Calculated properties

| formula | case | theory | remark | result |
|---|---|---|---|---|
| interstitial C near the interface of SiO2 on the polar faces of 4H-SiC (model 3) | 5.0 Å into the amorphous SiO2 from interface 2, the C face, (000-1), of 4H-SiC against SiO2, bonded to 1 O + 1 Si at charge +2, bonded to 1 O + 2 Si at charge -2, Fermi level at the VBM of 4H-SiC, against graphite | r2SCAN | one site in one model; includes a wider rearrangement of the stack; not checked against measurements | formation energy of the +1 charge state 4.55 eV; formation energy of the 0 charge state 4.22 eV; formation energy of the -1 charge state 7.25 eV |
| CH<sub>3</sub>CH<sub>2</sub>CH<sub>2</sub>CH<sub>2</sub>(ads) on Ir(100) | - | RPBE//rev-vdW-DF2 | the same calculation in rev-vdW-DF2 missed its lab check | formation energy referenced to gas-phase CH<sub>4</sub> and H<sub>2</sub> 3.10 eV |
| HCO on N(CH<sub>3</sub>)<sub>2</sub>-precovered Mo(110) (2.7 N(CH<sub>3</sub>)<sub>2</sub>/nm²) | A = 1.12 nm² | RPBE//rev-vdW-DF2 | the same calculation in rev-vdW-DF2 missed its lab check on clean surfaces | formation energy referenced to gas-phase CH<sub>4</sub>, H<sub>2</sub>O and H<sub>2</sub> 0.98 eV; change in E<sub>ads</sub> with respect to the pristine surface (positive = less strongly bound) 0.02 eV |
| S_O substitutional defect near the interface of amorphous HfO<sub>2</sub> on 1L WS<sub>2</sub> | 0.7 Å into the amorphous HfO2 from interface 1, at a site bonded to 2 Hf, Fermi level at the VBM of monolayer WS2, against orthorhombic S8 and O2 molecules | HISS | one site in one model; not converged with the cell's size; not checked against measurements | formation energy of the +2 charge state 1.13 eV |
| adsorbed Rh(CF<sub>3</sub>C(O)CC(CF<sub>3</sub>)O)(CO)<sub>2</sub> on the (100) surface of rhodium | - | RPBE//rev-vdW-DF2 | the same calculation in rev-vdW-DF2 missed its lab check | reaction energy of formation from solid rhodium and the gases CH<sub>4</sub>, H<sub>2</sub>O, HF and H<sub>2</sub> 14.83 eV |
| CH<sub>2</sub>C(CH<sub>2</sub>)N surface species on NiSi(010) with Ni and Si in the outermost layer (axis lengths b < a < c) | - | optB88-vdW//rev-vdW-DF2 | the same calculation in rev-vdW-DF2 missed its lab check | formation energy referenced to gas-phase CH<sub>4</sub>, NH<sub>3</sub> and H<sub>2</sub> 2.13 eV |
| OH adsorbed on Si-terminated Mo3Si(110) precovered with 14.8 Si per nm² | 1.35 nm² cell | rev-vdW-DF2 | this method missed its lab check on clean surfaces; the layer has a lower arrangement that the search missed | formation energy referenced to gas-phase H<sub>2</sub>O and H<sub>2</sub> -0.94 eV; change in E<sub>ads</sub> with respect to the pristine surface (positive = less strongly bound) -0.15 eV |
| CH<sub>3</sub>CHOH on the (0001) face of ruthenium precovered by N,N′-dimethylacetamidinate at 3.1 per nm² | 1.59 nm² cell, Me-amd: N,N'-dimethylacetamidinate | optB88-vdW//rev-vdW-DF2 | the same calculation in rev-vdW-DF2 missed its lab check on clean surfaces | formation energy referenced to gas-phase CH<sub>4</sub>, H<sub>2</sub>O and H<sub>2</sub> 2.07 eV |
| interstitial H in amorphous In-Ga-Zn oxide (In:Ga:Zn = 2:1:3) | mean over 4 sites with 1 In + 1 Ga + 1 Zn around the hydroxyl's O, Fermi level at the conduction band minimum, against ½H2 | HSE06 | a learned potential made the glass; not checked against measurements | energy required to form the defect in charge state +1 -0.60 eV |
| oxygen interstitial close to the amorphous Al<sub>2</sub>O<sub>3</sub>/amorphous SiO<sub>2</sub> interface | 0.5 Å into the amorphous Al2O3 from interface 2, bonded to 1 O + 1 Si at charge +1, bonded to 1 Al + 1 Si at charge -2, Fermi level at the VBM of amorphous Al2O3, against O2 molecules | HSE06 | one site in one model; not checked against measurements | formation energy of the 0 charge state 1.22 eV |
| oxygen interstitial close to the amorphous HfO<sub>2</sub>/amorphous In<sub>2</sub>O<sub>3</sub> interface | 0.0 Å into the amorphous HfO2 from interface 1, bonded to 1 Hf + 2 O at charge +2, bonded to 2 Hf + 1 In at charge -2, Fermi level at the VBM of amorphous In2O3, against O2 molecules | r2SCAN | one site in one model; not checked against measurements | formation energy of the +1 charge state 0.54 eV; formation energy of the 0 charge state 0.77 eV; formation energy of the -2 charge state 2.76 eV |
| BH(ads) on Pt(111) | - | RPBE//rev-vdW-DF2 | the same calculation in rev-vdW-DF2 missed its lab check | formation energy referenced to gas-phase BH<sub>3</sub> and H<sub>2</sub> -2.02 eV |
| N_O near the a-Al<sub>2</sub>O<sub>3</sub>/a-InGa<sub>3</sub>Zn<sub>2</sub>O<sub>8</sub> interface | 1.1 Å into the amorphous InGa3Zn2O8 from interface 1, at a site bonded to 2 Ga + 1 In, Fermi level at the VBM of amorphous InGa3Zn2O8, against N2 molecules and O2 molecules | r2SCAN | one site in one model; not checked against measurements | formation energy of the 0 charge state 4.49 eV; formation energy of the -1 charge state 5.21 eV |
| [Al(CH<sub>3</sub>CH(CH<sub>2</sub>)CH<sub>3</sub>)3Cl] adsorbed on the RuAl(110) slab with both Al and Ru in its terminating layer | - | rev-vdW-DF2 | this method missed its lab check | formation energy w.r.t. Al(s) + CH<sub>4</sub>(g) + HCl(g) + H<sub>2</sub>(g) 4.63 eV |
| interstitial C atom close to the interface between Al<sub>2</sub>O<sub>3</sub> and 4H-SiC(0001) | 1.1 Å into the amorphous Al2O3 from interface 1, the Si face, (0001), of 4H-SiC against Al2O3, bonded to 1 Al + 2 O at charge +2, bonded to 3 Al + 1 O at charge -2, Fermi level at the VBM of 4H-SiC, against graphite | r2SCAN | one site in one model; its depth differs with its charge; not checked against measurements | formation energy of the -1 charge state 6.45 eV |
| an N vacancy near the interface of Si3N4 on the polar faces of Al0.25Ga0.75N | 3.9 Å into the Al0.25Ga0.75N from interface 1, the metal face, (0001), of Al0.25Ga0.75N against Si3N4, at a site bonded to 4 Ga, Fermi level at the VBM of Al0.25Ga0.75N, against N2 molecules | HSE06 | one site in one model; not checked against measurements | formation energy of the +3 charge state -0.46 eV; formation energy of the +2 charge state 0.23 eV; formation energy of the +1 charge state 0.81 eV; formation energy of the 0 charge state 3.83 eV; formation energy of the -1 charge state 7.11 eV |